| Crystal | Space group | Case | Theory | Remark | Result | observed |
|---|---|---|---|---|---|---|
| Ba4As2S | Fd-3m | - | HSE06 | - | lattice constant a 13.50 Å; mass per unit volume 3.946 g/cm3; mean NN distance 3.175 Å; average distance between S and its 4 nearest neighbours 3.144 Å | - |
| triclinic ordered Sn0.5Ge0.5Se2 | P1 | - | PBEsol | - | average distance between Sn and its 4 nearest neighbours 2.552 Å | - |
| rhombohedral MgIn2HfO6 | R3 | H_i× center, 40-atom cell | HSE06 | - | computed largest gap near EF 3.818 eV; computed energy gap between occupied and unoccupied states 0.000 eV | - |
| monoclinic ReI3 | P21/m | - | SOGGA | doubtful: it includes the strain energy of another functional's geometry | enthalpy of formation -0.27 eV/atom | ReI3 (phase not stated): formation enthalpy -10 kJ/mol (single crystal, 298 K) |
| PdNi2InSb | P3m1 | (11-20) surface, 4.2 Å film | PBEsol | doubtful | N(E) within ~0.2 eV of EF 0.815 states/eV per atom | - |
| ZrSiO4 | I41/amd | Pd substituting for Si, 1 in 6 | SevenNet-0 (machine-learned potential) | - | substitution energy E_sub 9.81 eV | - |
| K3NaFeCl6 | R-3c | - | sX-LDA | - | maximum site-projected spin moment 3.807 μB | - |
| FePt2 | I41/amd | (001) surface, 23.0 Å film | LDA | - | N(E) within ~0.2 eV of EF 0.905 states/eV per atom; spin polarization near the Fermi level -32.45 %; maximum site-projected spin moment 3.238 μB | - |
| tetragonal Ag2ZnSnTe4 | I-42m | Al_Sn center, 1 in 4 | HSE06 | - | computed largest gap near EF 0.454 eV; computed energy gap between occupied and unoccupied states 0.000 eV | - |
| tetragonal Mg2Ag2In | P4/mbm | (100)-oriented surface, 7.5 Å film | r2SCAN+SOC | doubtful | N(E) within ~0.2 eV of EF 0.368 states/eV per atom | - |
| FePd2Zn | - | (110) film, about 8 Å thick, with Ga for the outermost Zn | r²SCAN | - | total magnetic moment per atom 0.87 Bohr magnetons per atom | - |
| FeRhPdZn | F-43m | (110) surface, 4.2 Å film | r2SCAN+rVV10 | - | surface formation energy 2.04 J/m^2 | - |
| orthorhombic Sr3PbCu2O4F4 | Amm2 | - | SevenNet-l3i5 (machine-learned potential) | - | transverse acoustic velocity vT in polycrystalline form 2.547 km/s; Debye temperature ΘD from the average sound velocity 343.4 K | - |
| triclinic Pt5Cu3 | P1 | Pt_Cu× center (site 1 of 3), 24-atom cell | r²SCAN | - | mean radial displacement of the defect's first coordination shell (positive outward) 0.028 Å; largest host-atom relaxation distance 0.061 Å | - |
| hexagonal CoV | P63/mmc | (10-10)-oriented surface, 4.1 Å film | CHGNet 0.3.0 (machine-learned potential) | - | surface formation energy 2.07 J/m^2 | - |
| Mg2ZnO3 | P42/mmc | Hg substituting for Zn, 1 in 8 | HSE06 | - | computed largest gap near EF 3.401 eV; computed energy gap between occupied and unoccupied states 3.401 eV | - |
| tetragonal YbRh2Si2 | I4/mmm | Pd_Rh center, 1 in 10 | r2SCAN+rVV10 | - | N(E) within ~0.4 eV of EF 2.110 states/eV per atom | - |
| monoclinic LaAg6Al6 | C2/m | Va_Al× center (site 2 of 2), 26-atom cell | PBEsol | - | N(E) within ~0.4 eV of EF 0.336 states/eV per atom | - |
| Zn5SSe4 | I-4 | - | r²SCAN | - | K0 68 GPa | - |
| tetragonal LiZn2GaSe4 | I-42m | Sn_Ga center, 1 in 4 | PBE0 | doubtful | net spin magnetization integrated over the cell 0.500 μB; maximum site-projected spin moment 0.092 μB | - |
| monoclinic Ag2Zn3Ga2 | C2/m | (001)-oriented surface, 13.0 Å film | r²SCAN | - | N(E) within ~0.2 eV of EF 0.246 states/eV per atom | - |
| monoclinic Cu2GeO3 | Cc | Si_Ge center, 25% Si | HSE06 | - | lattice constant a 5.705 Å; cell parameter along the b axis 10.52 Å; c 5.335 Å; mean dopant–neighbour distance over the 4 closest atoms 1.641 Å; lattice volume change on a per-atom basis -1.952 % | - |
| monoclinic LiNbO3 | Pm | Hf_Nb center, 1 in 6 | HSE06 | - | computed energy gap between occupied and unoccupied states 2.353 eV; net spin magnetization integrated over the cell 1 μB; maximum site-projected spin moment 0.753 μB | - |
| PtSSe | - | Cl_Se center in a sheet, 1 in 12 | r2SCAN+SOC | doubtful | work function 5.09 eV | - |
| NbMoRu6 | P4/mmm | - | r²SCAN | - | lattice constant a 3.849 Å; c 7.703 Å | - |
| trigonal ordered Hg0.375Zn0.625S0.625Se0.375 | P3m1 | Va_Hg× center (site 3 of 3), 48-atom cell, from the pure elements | PBEsol | - | formation energy 0.98 eV | - |
| rhombohedral Ta3TiVC5 | R3m | - | rev-vdW-DF2 | - | N(E) within ~0.4 eV of EF 0.365 states/eV per atom | - |
| rhombohedral TiCl2 | R3m | nanosheet, 3 layers | HSE06+D3(BJ) | - | computed direct band gap 1.500 eV; direction-averaged hole mass mh (harmonic mean) 0.454 mₑ | - |
| hexagonal RhZn2Ga | P63/mmc | (0001)-oriented surface, 7.9 Å film | r2SCAN+D3(BJ) | doubtful | N(E) within ~0.2 eV of EF 0.418 states/eV per atom | - |
| double perovskite Ca2FeSbO6 | - | He_i× center, 40-atom cell | r²SCAN | not the ground state | net spin magnetization integrated over the cell 20 μB; maximum site-projected spin moment 4.060 μB | - |
| Rb2CdZnF6 | Fm-3m | Hg substituting for Cd, 1 in 4 | r2SCAN-L | - | energy at which optical absorption first reaches 10 per micrometre 4.712 eV; 589 nm reflectivity 5.170 %; n at 589 nm 1.589; Im(ñ) at 589 nm 0.000; n at 193 nm 1.617; Im(ñ) at 193 nm 0.580 | - |
| monoclinic PbMnBr4 | P2/m | - | rVV10 | - | K0 21 GPa | - |